* rhombohedral FeLa2LiO6 (R-3), Br at the Fe position, 1 in 4: PBEsol (remark: not the ground state) net spin magnetization integrated over the cell 9 μ_B, highest spin magnetic moment among all atomic sites 2.216 μ_B